Simulation summary

Crystal & Symmetry & Theory & Remark & Result \\
\hline
SrCu3Sn4O12 & Im-3 & r2SCANh & the magnetic order is undecided & largest local moment 0.72 Bohr magnetons; μ_0M_s 0.155 T; energetic preference for ferromagnetism over the lowest-lying alternative ordering 0.0 meV per magnetic atom \\
In1 Se3 & P1 & r2SCAN+rVV10 & - & average volume per atom 28.9 Å³ per atom \\